DFT results

Crystal; Symmetry; System; Functional; Remark; Surface energy [J/m²]; lab value
SnMgAsP (001); I212121; -; r2SCAN+rVV10; -; 0.88; -
Ag2SiTe2Se; Cmc21; (110) surface; r2SCAN+rVV10; -; 0.32; -
Ti2Ge3Si; Amm2; (001) surface; DFT-r2SCAN; -; 1.22; -
Ca8Ni; Fm-3m; (111) surface, no spin; DFT-r2SCAN; -; 0.45; -
Cu2HfGa; P63/mmc; (10-13) surface; DFT-PBEsol; -; 2.04; -
Sc2YO4 (001); Cmcm; -; DFT-r2SCAN; -; 1.39; -
Cr2CdTe4 (100); Fd-3m; -; DFT-r2SCAN; may be polar; 0.52; -
Pt7InSb2; I4/mmm; (116) surface; r2SCAN+rVV10; -; 1.51; -
Cu2Ba2S3 (20-1); C2/m; -; DFT-r2SCAN; -; 0.35; -
YP5O14 (001); Pnma; -; DFT-r2SCAN; -; 0.50; -
bcc Fe (411); -; -; r2SCAN+rVV10; -; 2.90; Fe (Im-3m): mean surface energy 2 J/m² (rounded value)
SrCaZn; P4/nmm; (104) surface; DFT-r2SCAN; -; 0.56; -
CdCu2O4 (110); I41/a; -; r2SCAN+U+rVV10; -; 1.57; -
HfCs4O4 (100); P21/c; -; DFT-r2SCAN; -; 0.17; -
IrLaGe2 (110); Cmcm; -; DFT-r2SCAN; -; 1.22; -
Mn2FeGe3; Cmmm; (110) surface; DFT-r2SCAN; -; 1.32; -
Al3RhTb2 (20-25); R-3m; -; DFT-r2SCAN; -; 1.53; -
Al16Ru7Zr6 (210); Fm-3m; -; DFT-r2SCAN; -; 2.08; -
Pb2Zr6O (101); P4/mnc; -; DFT-r2SCAN; -; 1.18; -
Zn4CdS5 (11-20); R3m; -; r2SCAN+rVV10; -; 0.61; -
NbHf4Ge4 (010); Pnma; -; DFT-r2SCAN; -; 1.48; -
orthorhombic Sn2Ni3 (001); -; spin polarization neglected; DFT-r2SCAN; -; 1.29; -
RhNi2S4 (101); Imma; -; r2SCAN+rVV10; -; 1.06; -
Nb4Ba3O12 (411); Im-3m; -; DFT-r2SCAN; -; 1.11; -
CoFe4Th (10-11); P-6m2; -; DFT-r2SCAN; -; 2.06; -
SnAg2Se2S (100); Cmc21; -; r2SCAN+rVV10; -; 0.25; -
Bi2Se (0001); P-3m1; -; r2SCAN+rVV10; -; 0.30; -
CrMgRaF7 (10-2); P21/c; spin polarization neglected; r2SCAN+U; -; 0.55; -
Cu3SrSi2 (100); C2/m; -; DFT-r2SCAN; -; 1.15; -
Cu2C6N5H4Br (11-1); Cc; -; r2SCAN+rVV10; perhaps lowered by a distortion; 0.33; -
Au6Ca2Si3 (10-10); R-3c; -; DFT-r2SCAN; -; 0.83; -
Nb2Ca3O8 (121); I41/a; -; DFT-r2SCAN; perhaps lowered by a distortion; 0.78; -